Simulation summary

P_In defect near the interface between Al2O3 and In-terminated InP(001), IF 1, upper cation-terminated (001) InP face against Al2O3, depth 0.4 Å in InP, NN: 3 O, 2 P / HSE (remark: one site in one model; shallow levels aren't counted; includes a wider rearrangement of the stack; a charge may be bound only by the small cell) / charge state with minimum formation energy at the InP VBM 2 e / most stable defect charge when the Fermi energy is at the bottom of the InP conduction band 0.00 e